Calculated properties

Task: estimate the DFT-LDA result for a neutral V$_{\mathrm{Ru}}$ center in RuCo$_{2}$Cu intermetallic [No. 123] (32-atom cell).
Answer: N(E) within ~0.4 eV of E$_{F}$ 1.456 states/eV per atom, spin polarization near the Fermi level -31.92 %, total spin moment m$_{s}$ of the cell 33.62 Bohr magnetons and maximum local spin moment 1.613 Bohr magnetons

Q: What does HSE06 hybrid DFT give for MgYAuCu intermetallic [No. 216]?
A: The N(E) within ~0.4 eV of E$_{F}$ is 0.536 states/eV per atom.

Task: estimate the DFT (PBEsol) result for the rhodium telluride Rh$_{5}$Te$_{8}$ [No. 164].
Answer: N(E) within ~0.4 eV of E$_{F}$ 0.539 states/eV per atom

Q: What does r2SCAN meta-GGA give for the yttrium zirconium oxide YZr$_{4}$O$_{9}$ [No. 1] (remark: doubtful: the average over energy may be far from the value at the Fermi level itself, and can even change the other way)?
A: The N(E) within ~0.4 eV of E$_{F}$ is 0.293 states/eV per atom.

Task: estimate the r2SCAN meta-GGA result for a neutral Zr vacancy (site 2 of 2) in Hf3Zr4N7 [R3] (28-atom cell).
Answer: N(E) within ~0.4 eV of E$_{F}$ 0.236 states/eV per atom

Q: What does optB86b-vdW give for a neutral H interstitial in BaAg10Zn2 [P-1] (26-atom cell)?
A: The N(E) within ~0.4 eV of E$_{F}$ is 0.309 states/eV per atom.

Q: What does SOGGA give for an Al$_{\mathrm{Sn}}$ center in lanthanum silver tin germanide La$_{3}$Ag$_{4}$Sn$_{2}$Ge$_{2}$ [No. 12] (1 in 6)?
A: The N(E) within ~0.4 eV of E$_{F}$ is 0.348 states/eV per atom.

Task: estimate the r2SCAN meta-GGA result for CrCo$_{2}$Ga Heusler alloy.
Answer: N(E) within ~0.4 eV of E$_{F}$ 0.820 states/eV per atom, spin polarization near the Fermi level 57.10 % and maximum local spin moment 1.699 Bohr magnetons

Task: estimate the HSE06 hybrid DFT result for a neutral W vacancy in W2N [P63/mmc] (24-atom cell).
Answer: N(E) within ~0.4 eV of E$_{F}$ 0.401 states/eV per atom

Q: What does BEEF-vdW give for a neutral V$_{\mathrm{Ag}}$ center in AgCu$_{2}$ intermetallic [No. 139] (27-atom cell)?
A: The N(E) within ~0.4 eV of E$_{F}$ is 0.291 states/eV per atom.

Q: What does r2SCAN meta-GGA give for Mo$_{5}$B$_{2}$As [No. 140]?
A: The N(E) within ~0.4 eV of E$_{F}$ is 0.656 states/eV per atom, the shear modulus (VRH average) is 115.1 GPa, the modulus of elasticity (Hill average) is 302.4 GPa, the elastic tensor component C$_{11}$ is 448.1 GPa, the elastic tensor component C$_{12}$ is 173.0 GPa and the elastic tensor component C$_{13}$ is 220.2 GPa.

Task: estimate the DFT-LDA result for a neutral V$_{\mathrm{Ba}}$ center in BaRhPtIn$_{2}$ intermetallic [No. 129] (30-atom cell).
Answer: N(E) within ~0.4 eV of E$_{F}$ 0.489 states/eV per atom

Task: estimate the r2SCAN meta-GGA result for a Sn$_{\mathrm{Ge}}$ center in hafnium palladium germanide HfPdGe [No. 186] (1 in 12).
Answer: N(E) within ~0.4 eV of E$_{F}$ 0.238 states/eV per atom

Q: What does optB86b-vdW give for an O$_{\mathrm{N}}$ center (site 2 of 4) in hafnium zirconium nitride HfZr$_{6}$N$_{7}$ [No. 139] (14.3% O)?
A: The N(E) within ~0.4 eV of E$_{F}$ is 0.352 states/eV per atom.

Q: What does r2SCAN meta-GGA give for a Cl$_{\mathrm{N}}$ center (next to 6 Mo) in titanium molybdenum aluminum nitride TiMoAlN [No. 164] (1 in 8)?
A: The N(E) within ~0.4 eV of E$_{F}$ is 0.495 states/eV per atom.

Q: What does HISS give for the lanthanum tungsten carbide LaW$_{8}$C$_{9}$ [No. 9] (middle pair)?
A: The N(E) within ~0.4 eV of E$_{F}$ is 0.285 states/eV per atom.

Q: What does SCAN+rVV10 give for V$_{2}$FePt$_{5}$ intermetallic [No. 65] (remark: doubtful)?
A: The N(E) within ~0.4 eV of E$_{F}$ is 0.666 states/eV per atom, the spin polarization near the Fermi level is -40.04 % and the maximum local spin moment is 3.227 Bohr magnetons.

Task: estimate the DFT (PBEsol) result for the platinum zinc lead antimonide Pt$_{6}$Zn$_{2}$PbSb$_{3}$ [No. 6].
Answer: N(E) within ~0.4 eV of E$_{F}$ 0.374 states/eV per atom, shear modulus (VRH average) 39.23 GPa, modulus of elasticity (Hill average) 106.8 GPa, Γ-point frequency of the computational cell's topmost phonon branch 206.9 cm^-1, mixing enthalpy with respect to Cmcm Pt$_{3}$ZnSb$_{2}$ and Cmcm Pt$_{3}$ZnPb$_{2}$ -1.528 meV atom⁻¹ and Hill-averaged Poisson ratio 0.362

Task: estimate the DFT-LDA result for an In$_{\mathrm{Zn}}$ center in ordered CaMg$_{1.5}$Zn$_{0.5}$ [No. 166] (1 in 4).
Answer: N(E) within ~0.4 eV of E$_{F}$ 0.644 states/eV per atom

Q: What does r2SCAN meta-GGA give for ZrCoPt$_{2}$ intermetallic [No. 139]?
A: The N(E) within ~0.4 eV of E$_{F}$ is 0.467 states/eV per atom, the spin polarization near the Fermi level is -24.85 % and the maximum local spin moment is 1.874 Bohr magnetons.

Task: estimate the r2SCAN+D3(BJ)-ATM result for V$_{3}$Ag$_{2}$SbS$_{6}$ [No. 189].
Answer: N(E) within ~0.4 eV of E$_{F}$ 0.532 states/eV per atom

Q: What does DFT (PBEsol) give for a Li$_{\mathrm{Au}}$ center (next to 4 Ni and 8 Zn) in Ni$_{3}$Au$_{2}$Zn$_{3}$ intermetallic [No. 115] (25% Li) (remark: doubtful: the k-mesh, or the interpolation on it, may be too coarse)?
A: The N(E) within ~0.4 eV of E$_{F}$ is 0.521 states/eV per atom.

Task: estimate the vdW-DF-cx result for WTi2Si2C5 [R3m].
Answer: N(E) within ~0.4 eV of E$_{F}$ 0.284 states/eV per atom

Q: What does DFT (PBEsol) give for NbSi$_{4}$C$_{5}$ [No. 119]?
A: The N(E) within ~0.4 eV of E$_{F}$ is 0.279 states/eV per atom.

Q: What does N12 give for a Hf$_{\mathrm{Zr}}$ center in ZrTiPd$_{2}$Cu$_{2}$In$_{2}$ [No. 115] (1 in 4)?
A: The N(E) within ~0.4 eV of E$_{F}$ is 0.476 states/eV per atom.

Q: What does r2SCAN+rVV10 give for a neutral Zn$_{\mathrm{Sn}}$ center in Mg$_{3}$Zn$_{2}$Sn intermetallic [No. 123] (54-atom cell)?
A: The N(E) within ~0.4 eV of E$_{F}$ is 0.320 states/eV per atom.

Q: What does r2SCAN+SOC give for HfZr3WC5 [R3m] (remark: doubtful: the cells may differ in a second way, such as a distortion that only some of them made, so their differences needn't come from the stated change)?
A: The N(E) within ~0.4 eV of E$_{F}$ is 0.212 states/eV per atom.

Task: estimate the BEEF-vdW result for Ta substituting for Hf (site 2 of 2) in Hf3Ti4C7 [R-3m] (16.7% Ta).
Answer: N(E) within ~0.4 eV of E$_{F}$ 0.185 states/eV per atom

Q: What does MS-PBEl give for Cd substituting for Ta in TaPd [P4/nmm] (1 in 16)?
A: The N(E) within ~0.4 eV of E$_{F}$ is 0.490 states/eV per atom.

Q: What does rev-vdW-DF2 give for a neutral Pd vacancy in ZrPdTe4 [P-3m1] (24-atom cell)?
A: The N(E) within ~0.4 eV of E$_{F}$ is 0.569 states/eV per atom.

Q: What does r2SCAN+SOC give for a neutral Ag$_{\mathrm{Sb}}$ center (site 3 of 3) in strontium palladium silver antimonide Sr$_{2}$PdAg$_{3}$Sb$_{4}$ [No. 115] (40-atom cell)?
A: The N(E) within ~0.4 eV of E$_{F}$ is 0.346 states/eV per atom.

Task: estimate the DFT (PBEsol) result for a Pb$_{\mathrm{In}}$ center (next to 2 In and 8 Sb) in In$_{6}$AsSb$_{5}$ [No. 99] (1 in 12).
Answer: N(E) within ~0.4 eV of E$_{F}$ 0.443 states/eV per atom